DFT results

crystal	case	theory	remark	result
polar orthorhombic (Pca21) ZrO2	(011) film at +1% biaxial strain, single domain, axis 1 the long one and 3 along the polarization as counted from fluorite	GGA-PBEsol	not checked against measurements	e33 -1.62 C m⁻²; e31 -2.05 C m⁻²; e32 -1.97 C m⁻²; e15 -0.38 C m⁻²; e24 0.74 C m⁻²
HfO2 (polar orthorhombic Pca2₁) doped with Ca on 6.25% of the cation sublattice and charge-balanced by vacancies on 3.12% of O sites	coherently strained (111) film, 0% biaxial, disorder represented by one Hf30Ca2O62 quasirandom cell, single ferroelectric domain, 1-axis long, 3-axis parallel to the fluorite-referenced polarization	r²SCAN	not checked against measurements	e33 -1.02 C m⁻²; e31 -1.36 C m⁻²; e32 -1.39 C m⁻²; e15 -0.24 C m⁻²; e24 0.51 C m⁻²
wurtzite AlN:In with 16.7% cation substitution and In columns running along the c axis	fully relaxed Al40In8N48 supercell, single-domain	HSE06	not checked against measurements	e33 1.43 C m⁻²; e31 -0.60 C m⁻²; e15 -0.35 C m⁻²; substrate-clamped piezoelectric coefficient (e31,f) -1.02 C m⁻²
polar orthorhombic (Pca21) ZrO2 with N on 3.12% of the anion sites and compensating vacancies on 1.56% of the O sites	(001) film at 0% biaxial strain, Zr32O61N2 cell, single domain, axis 1 the long one and 3 along the polarization as counted from fluorite	r2SCAN+rVV10	not checked against measurements	e33 -1.26 C m⁻²; e31 -1.32 C m⁻²; e32 -1.66 C m⁻²; e15 -0.18 C m⁻²; e24 0.70 C m⁻²
Mg-Nb co-doped wurtzite GaN with 25% Mg and 12.5% Nb on the cation sites	zero external stress, random alloy modelled by one Ga30Mg12Nb6N48 SQS, no domain walls	r2SCAN+rVV10	not checked against measurements	e33 1.28 C m⁻²; e31 -0.42 C m⁻²; e15 -0.25 C m⁻²; substrate-clamped piezoelectric coefficient (e31,f) -0.92 C m⁻²
polar orthorhombic (Pca21) Hf0.5Zr0.5O2 with Ti on 6.25% of the cation sites	coherently strained (001) film, +2% biaxial, disorder represented by one Hf15Zr15Ti2O64 quasirandom cell, single ferroelectric domain, 1-axis long, 3-axis parallel to the fluorite-referenced polarization	LDA	not checked against measurements	e33 -2.47 C m⁻²; e31 -3.24 C m⁻²; e32 -2.28 C m⁻²; e15 -0.65 C m⁻²; e24 0.53 C m⁻²
wurtzite AlN co-doped with Si on 8.33% of cation sites and C on 8.33% of anion sites	zero external stress, random alloy modelled by one Al44Si4C4N44 SQS, no domain walls	LDA	not checked against measurements	e33 1.68 C m⁻²; e31 -0.66 C m⁻²; e15 -0.34 C m⁻²; substrate-clamped piezoelectric coefficient (e31,f) -1.17 C m⁻²
polar orthorhombic (Pca21) Hf0.5Zr0.5O2 with Sr on 3.12% of the cation sites and compensating vacancies on 1.56% of the O sites	(111) film at +1% biaxial strain, one quasi-random Zr16Hf15SrO63 cell, single domain, axis 1 the long one and 3 along the polarization as counted from fluorite	r2SCAN+rVV10	not checked against measurements	e33 -1.37 C m⁻²; e31 -1.70 C m⁻²; e32 -1.73 C m⁻²; e15 -0.30 C m⁻²; e24 0.61 C m⁻²
polar orthorhombic (Pca21) ZrO2 with Ge on 3.12% of the cation sites	no applied stress, random alloy modelled by one Zr31GeO64 SQS, single-domain, axis convention: 1 the longest axis, 3 parallel to P on the fluorite-referenced branch	r²SCAN	not checked against measurements	e33 -1.58 C m⁻²; e31 -2.22 C m⁻²; e32 -1.96 C m⁻²; e15 -0.38 C m⁻²; e24 0.87 C m⁻²
wurtzite AlN containing 25 at.% gadolinium relative to total cations	zero external stress, random alloy modelled by one Al36Gd12N48 SQS, no domain walls	LDA	not checked against measurements	e33 1.91 C m⁻²; e31 -0.77 C m⁻²; e15 -0.47 C m⁻²; substrate-clamped piezoelectric coefficient (e31,f) -1.65 C m⁻²
wurtzite AlN with Mg and Zr substituting for 25% and 25% of all cations, respectively, and successively filling neighboring (0001) planes	fully relaxed Al24Mg12Zr12N48 supercell, single-domain	HSE06	not checked against measurements	e33 1.56 C m⁻²; e31 -0.52 C m⁻²; e15 -0.43 C m⁻²; substrate-clamped piezoelectric coefficient (e31,f) -1.31 C m⁻²
wurtzite GaN containing 16.7 at.% scandium relative to total cations	(0001) monodomain film, in-plane biaxial strain +1%, a single quasi-random Ga40Sc8N48 configuration	r²SCAN	not checked against measurements	e33 1.36 C m⁻²; e31 -0.39 C m⁻²; e15 -0.21 C m⁻²; substrate-clamped piezoelectric coefficient (e31,f) -0.89 C m⁻²
Pca2_1 Hf0.5Zr0.5O2:(Gd,Ce) with 6.25% Gd and 3.12% Ce on the cation sublattice and 1.56% charge-compensating V_O on the O sublattice	no applied stress, random alloy modelled by one Zr15Hf14Gd2CeO63 SQS, single-domain, axis convention: 1 the longest axis, 3 parallel to P on the fluorite-referenced branch	r2SCAN+rVV10	not checked against measurements	e33 -1.43 C m⁻²; e31 -1.22 C m⁻²; e32 -1.62 C m⁻²; e15 -0.13 C m⁻²; e24 0.66 C m⁻²
polar orthorhombic (Pca21) ZrO2 with Te on 3.12% of the cation sites	no applied stress, random alloy modelled by one Zr31TeO64 SQS, single-domain, axis convention: 1 the longest axis, 3 parallel to P on the fluorite-referenced branch	r²SCAN	not checked against measurements	e33 -1.26 C m⁻²; e31 -1.88 C m⁻²; e32 -1.70 C m⁻²; e15 -0.30 C m⁻²; e24 0.73 C m⁻²
polar orthorhombic (Pca21) Hf0.5Zr0.5O2 with S on 6.25% of the anion sites	stress-free, one quasi-random Hf16Zr16O60S4 cell, single domain, axis 1 the long one and 3 along the polarization as counted from fluorite	GGA-PBEsol	not checked against measurements	e33 -1.68 C m⁻²; e31 -1.01 C m⁻²; e32 -1.40 C m⁻²; e15 -0.08 C m⁻²; e24 0.73 C m⁻²
wurtzite Al0.75Sc0.25N with silicon substituted on 18.8% of cation sites and a compensating cation-vacancy concentration of 6.25% of cation sites	zero external stress, random alloy modelled by one Al24Sc12Si9N48 SQS, no domain walls	HSE06	not checked against measurements	e33 2.74 C m⁻²; e31 -0.66 C m⁻²; e15 -0.19 C m⁻²; substrate-clamped piezoelectric coefficient (e31,f) -2.18 C m⁻²